Simulation summary

r2SCAN meta-GGA predicts that Ta substituting for W at the (110) stacking fault in tungsten silicide (WSi2) (space group No. 139) (with a shift of 1/4[1-11]) (remark: not checked against measurements) has a segregation energy (on the site nearest the fault plane, negative if bound) of -0.076 eV and a segregation energy (on the lowest site near the fault, negative if bound) of -0.113 eV.

transition-state theory on ωB97M-V//r²SCAN+rVV10 predicts that the reaction Ge2H6(g) + H* → GeH3* + GeH4(g) (exchange with a surface group; the molecule's Ge atom gives one of its own H atoms to the leaving group, and takes the surface's) at a surface Si atom on hydrogen-terminated Si(001)-2×1 surface with one carbon atom just beneath the reaction site (2.36 nm² cell) (remark: not checked against measurements) has a log10 of the rate constant of crossing the barrier in s⁻¹ (from the adsorbed state, 800 °C) of 5.7 and a log10 of the rate constant of crossing the barrier in s⁻¹ (from the adsorbed state, 1000 °C) of 7.0.

RPBE//rev-vdW-DF2 gives the reaction 2 Ni(iPr-dad)2(g) + 2 SiHCl3(g) → Ni2Si(s) + 2 iPr-dad(g) + SiCl4(g) + 2 CH3CHCH2(g) + 2 CH2CCH2(g) + 4 HCN(g) + 4 H2(g) + 2 HCl(g) (iPr-dad: 1,4-diisopropyl-1,4-diazabutadiene) (remark: this method missed its lab check, putting depositions too far uphill) an electronic reaction energy of 8.74 eV, a reaction free energy with each gas at 1 bar (200 °C) of -2.92 eV, a reaction free energy with each gas at 1 bar (300 °C) of -5.00 eV and a reaction free energy with each gas at 1 bar (400 °C) of -7.08 eV.

r²SCAN+rVV10 predicts that a full inhibitor layer of pivalic acid (bound by tBuCOOH + OH* → C5H9O2* + H2O) on OH-terminated amorphous HfO2 (6.7 OH nm⁻²) (1.19 nm² cell, 3.3 molecules per nm²) (remark: this method missed its lab check on layers' densities and losses; one patch of a glass that a learned potential made) has a mean reaction energy per molecule of -0.78 eV and a reaction energy of putting back the most weakly held molecule of -0.68 eV.

transition-state theory on r²SCAN+rVV10 gives the reaction Ru(tmm)(CO)3 → Ru(tmm)(CO)2* + CO (Ru(tmm)(CO)3 = tricarbonyl(trimethylenemethane)ruthenium) at a full inhibitor layer of (dimethylamino)dimethyl(octyl)silane (bound by SiMe2(nOct)(NMe2) + H* → SiC10H23* + C2H7N; 0.7 per nm²) on methylated amorphous SiO2 as a model for SiOCH, with 2.8 Si–CH3 nm⁻² and 1.4 OH nm⁻² (1.45 nm² cell, gas at 10 Pa) (remark: not checked against measurements; one patch of a glass that a learned potential made; the slab may have a lower form; with estimated vibrations) a log10 of the rate constant of desorption of the gaseous product in s⁻¹ (250 °C) of 12.1 and a log10 of the reaction probability per collision (250 °C) of -19.2.

ωB97M-V//ωB97X-D3(BJ) gives the gas-phase dissociation Ga(EtCp)Me2⁻ → GaMe2⁻ + EtCp (remark: not checked against measurements) a dissociation energy at 0 K of 2.03 eV.

ωB97X-D3(BJ) gives gaseous GaMeEt⁻ (singlet, anion of: ethyl(methyl)gallium) a Ga-C distance (center to ligand) of 2.092 Å and a C-Ga-C angle of 95 degrees.

r²SCAN+rVV10 gives the removal of one surface atom as SiBr(g) on H-terminated Si(110) (one H per top Si atom) with 2.4 H per nm² replaced by Br (1.25 nm² cell) (remark: not checked against measurements; an upper bound) a removal energy (at the easiest site found, with any ligands taken from the surface) of 5.72 eV.

r2SCAN meta-GGA gives an In atom (bonded to 5 O; 3.52 Å from the defect) at an O vacancy holding two H (charge 0; as two H on metals; the missing O was bonded to 1 In, 1 Ga and 1 Zn; nearest metals Zn at 1.5 Å, Ga at 2.0 Å, In at 2.2 Å, Ga at 2.8 Å and Zn at 3.7 Å) in non-crystalline In–Ga–Zn oxide with [In]:[Ga]:[Zn] = 2:1:1 (remark: such values missed their lab check, which had only other elements; a learned potential made the glass) a quadrupole coupling C_Q of ¹¹⁵In of -108 MHz and a field-gradient asymmetry η of 0.71.

ωB97M-V//ωB97X-D3(BJ) predicts that the gas-phase dissociative electron attachment e⁻ + Zr(O)H2 → Zr(O)H⁻ + H (remark: not checked against measurements) has a thermochemical threshold energy at 0 K of 1.86 eV.

r²SCAN on r²SCAN+rVV10 geometries gives a surface Zn atom (bonded to 3 O; 1.5 Å below the adsorbate-free surface's top heavy atom) beside reacted AlMe2Cl (split into C2H6Al (on O) and Cl (on Zn)) on hydroxylated wurtzite ZnO(0001) (5.6 bridging OH/nm²) (coverage 0.92 per nm²) (remark: the slab has an unscreened polarization field; other products may be lower) a Bader charge of Zn (ground state) of 1.25 e and a Bader charge of Zn (with the core hole, counting its charge) of 1.81 e.

ωB97X-D3(BJ) predicts that gaseous IF4⁺ (singlet, cation of: iodine tetrafluoride) has a Hirshfeld charge on the I atom of 1.27 e, a least positive Hirshfeld charge on one F atom of -0.11 e and a most positive Hirshfeld charge on one F atom of -0.03 e.